compound	case	theory	remark	Hirshfeld spin population on the formato ligand
gaseous Zr(NMe2)3(O2CH)⁻	doublet, anion of: tris(dimethylamido)(formato)zirconium	ωB97X-D3(BJ)	the ion is at best metastable	0.08